According to DFT-LDA, a substitutional nickel impurity at the aluminum site (Ni_Al) (next to 8 Al and 4 Ti) in HfGa2-type Al₂Ti (on 1 of 16 sublattice sites) has a DOS near EF (about ±0.4 eV) of 0.476 states/eV per atom.

At the HSE06 hybrid DFT level, a substitutional thallium impurity at the aluminum site (Tl_Al) in AlNi₄Ge (Pmc2₁, no. 26) (on 1 of 4 sublattice sites) shows a DOS near EF (about ±0.4 eV) of 0.293 states/eV per atom.

According to optB88-vdW, a neutral tin monovacancy (V_Sn) in BiSn₂Pt₉ (P4/mmm, no. 123) (supercell size: 24 atoms) has a DOS near EF (about ±0.4 eV) of 0.561 states/eV per atom.

At the TASK level, H-phase AlTi₂N shows a DOS near EF (about ±0.4 eV) of 0.398 states/eV per atom.

According to DFT (PBEsol), Y₈GeAs₄S₃ (R3̄m, no. 166) has a DOS near EF (about ±0.4 eV) of 0.241 states/eV per atom.

According to DFT (PBEsol), a substitutional platinum impurity at the iridium site (Pt_Ir) in Bi₂IrSc₄ (C2/c, no. 15) (on 1 of 4 sublattice sites) has a DOS near EF (about ±0.4 eV) of 0.682 states/eV per atom.

According to GAM, W₂VGe₃Si₃ (I4mm, no. 107) has a DOS near EF (about ±0.4 eV) of 0.284 states/eV per atom.

At the DFT (PBEsol) level, Al substituting for Si in MgPtSi (Pnma) (1 in 16) shows a DOS near EF (about ±0.4 eV) of 0.293 states/eV per atom.

According to r2SCAN meta-GGA, Al substituting for Zn (5-fold site) in Sr2ScPt4Zn3 (C222) (1 in 9) has a DOS near EF (about ±0.4 eV) of 0.409 states/eV per atom.

According to HSE06 hybrid DFT, a substitutional hafnium impurity at the tungsten site (Hf_W) in Rh₃W (P6₃/mmc, no. 194) (on 1 of 6 sublattice sites) (remark: doubtful: the average over energy may be far from the value at the Fermi level itself, and can even change the other way) has a DOS near EF (about ±0.4 eV) of 0.515 states/eV per atom.

At the r2SCAN meta-GGA level, a substitutional scandium impurity at the zirconium site (Sc_Zr) in Ir₆Zr₂B (P4/mmm, no. 123) (on 1 of 8 sublattice sites) shows a DOS near EF (about ±0.4 eV) of 0.364 states/eV per atom.

According to r2SCAN meta-GGA, ordered Ca₂Co₂Si₀.₅Ge₀.₅N (C2/m, no. 12) has a DOS near EF (about ±0.4 eV) of 0.498 states/eV per atom and a ΔE_mix vs. Immm Ca₂Co₂GeN and Immm Ca₂Co₂SiN of -0.301 meV/atom.